First-principles data

Q: What does PBEsol (partly with r²SCAN force constants) + T-matrix and Boltzmann transport give for In$_{Si}$ in zinc-blende Ge$_{0.5}$Si$_{0.5}$ (ordered structure, -1 charge state, defect concentration 1×10²⁰ cm⁻³, electron-phonon scattering neglected) (remark: the same calculation in r2SCAN missed its lab check on dopants that give free carriers; the real, disordered material conducts heat much less well)?
A: The lattice thermal conductivity κ$_L$ at room temperature in the mass-only approximation for defect scattering is 55.7 W/m·K and the κ$_{lat}$ at room temperature with the defect modeled as a pure force-constant perturbation is 70.1 W/m·K.